Computed values

rhombohedral AgCa2LiBr6 (R3, no. 146), at the lattice parameters of LiCa2AgCl6 | GGA-PBEsol | static relative permittivity: 7
zinc blende MgSe, (001) plane strained biaxially by +3% | r²SCAN | static relative permittivity: 7
Li2O (Fm-3m) | BLYP | static relative permittivity: 8; vs measured: static permittivity = 6 (at 7-15 GHz, before irradiation, microwave cavity perturbation)
cubic ScLiC (F-43m, no. 216), -2% axial strain in the [111] direction | GGA-PBEsol (remark: doubtful) | static relative permittivity: 19
rhombohedral ordered Cd0.2Zn0.8S0.6Se0.4 (R3m, no. 160) | GGA-PBEsol (remark: doubtful) | static relative permittivity: 10
tetragonal GaTlLi2Te4 (I-4, no. 82), +2% axial strain in the [001] direction | GGA-PBEsol (remark: doubtful) | static relative permittivity: 13
monoclinic ordered In0.75Ga0.25Te0.25S0.75 (Pm, no. 6), (001) biaxial strain, ε∥ = +1.5%, ε⊥ = 0 | GGA-PBEsol (remark: doubtful) | static relative permittivity: 23
MgB2O4 (Cccm) | GGA-PBEsol | static relative permittivity: 12
InAl3Ga2N6 (Cm), +3% biaxial strain in the (001) plane | r²SCAN | static relative permittivity: 10
cubic NiScAs (F-43m, no. 216) | GGA-PBEsol | static relative permittivity: 21
cubic TaKF6 (Fm-3m, no. 225) | GGA-PBEsol | static relative permittivity: 4
trigonal LaCsS2O8 (P-3m1, no. 164) | GGA-PBEsol | static relative permittivity: 8
Li7O2Cl3 (I4/mmm) | r²SCAN | static relative permittivity: 17
tetragonal Zn2PBr (I-42d, no. 122), -1.5% axial strain in the [001] direction | r²SCAN | static relative permittivity: 13
LaAuO3 (Ama2) | GGA-PBEsol | static relative permittivity: 14
rhombohedral TlRb2KCl6 (R-3, no. 148) | r²SCAN | static relative permittivity: 7